When Hf$_2$N$_2$Se (No. 194) (+1.6% equibiaxial strain in (0001)) is calculated with MS0, the mean electron mass is 0.44 electron masses.
When rhombohedral lanthanum gallium oxide (No. 167) (+5.4% shear, axes [0001] and [1-100]) is calculated with WC, the mean electron mass is 0.48 electron masses.
We ran MS-PBEl on AgRa$_2$ReO$_6$ (No. 225) and found that its mean electron mass is 2.99 electron masses.
When C$_{20}$H$_{24}$N$_4$O$_{10}$ (No. 2) is calculated with HSE06+D3 (remark: doubtful), the mean electron mass is 5.22 electron masses.
We ran rVV10 on C$_{12}$H$_4$F$_4$Cl$_2$O$_2$ (No. 2) (remark: doubtful) and found that its mean electron mass is 2.05 electron masses.
When InGaS$_3$ (No. 36) is calculated with PBEsol+D3, the mean electron mass is 0.20 electron masses.
When Pb4CdS5 (I4/mmm) is calculated with r2SCAN, the mean electron mass is 0.26 electron masses.
When C$_2$N$_2$Te$_3$ (No. 62) (+1.2% equibiaxial strain in (100)) is calculated with rVV10, the mean electron mass is 0.63 electron masses.
When Rb$_2$PdH$_6$ (No. 225) (-0.5% equibiaxial strain in (001)) is calculated with HSE06 (remark: doubtful), the mean electron mass is 0.68 electron masses.
We ran HSE06+D3(BJ) on C$_6$H$_4$ClN$_3$ (No. 2) (at a pressure of 1.5 GPa) and found that its mean electron mass is 2.99 electron masses.
We ran mBJ on Bi2Pb2O7 (Fd-3m) and found that its mean electron mass is 3.89 electron masses.
When CsHI$_2$ (No. 140) (uniaxial [100] strain of -1.5%) is calculated with PBEsol, the mean electron mass is 0.71 electron masses.
We ran optB88-vdW on PbZnTe2 (R3m) (+2% biaxial strain in the (0001) plane, other dimensions held) and found that its mean electron mass is 0.18 electron masses.
When ZnTa2O6 (P42/mnm) is calculated with PBEsol, the mean electron mass is 0.91 electron masses.
We ran r2SCAN on CsMg2Cd2As3 (Pmmm) and found that its mean electron mass is 0.13 electron masses.
When Bi$_3$O$_4$I (No. 123) is calculated with PBEsol, the mean electron mass is 0.21 electron masses.
When RaAgSF (P4/nmm) (-1.5% uniaxial strain along [001]) is calculated with TASK, the mean electron mass is 0.41 electron masses.
When Al4CO4 (Cmc21) (+4.5% shear strain between [010] and [100]) is calculated with r2SCAN, the mean electron mass is 0.39 electron masses.
We ran r2SCAN on cotunnite-type cadmium difluoride (constrained to the CaF$_2$ lattice) and found that its mean electron mass is 0.36 electron masses. In the lab, unstrained CdF2 (Fm-3m) shows an electron mass of 0.4 m_e.
When C$_{18}$H$_{16}$S$_2$ (No. 14) (at a pressure of 1.5 GPa) is calculated with rVV10, the mean electron mass is 2.36 electron masses.
When BaAg$_2$SiO$_3$Se (No. 35) (+1% equibiaxial strain in (100)) is calculated with r2SCAN, the mean electron mass is 0.36 electron masses.
When Ag$_3$PTe$_2$S$_2$ (No. 7) is calculated with r2SCAN, the mean electron mass is 0.26 electron masses.
We ran rVV10 on C$_{18}$H$_{10}$Cl$_2$O$_2$S$_2$ (No. 2) (at a pressure of 3 GPa) (remark: doubtful) and found that its mean electron mass is 4.42 electron masses.
We ran GLLB-SC on NaSrHgBi (F-43m) (-1.5% biaxial strain in the (001) plane) and found that its mean electron mass is 0.20 electron masses.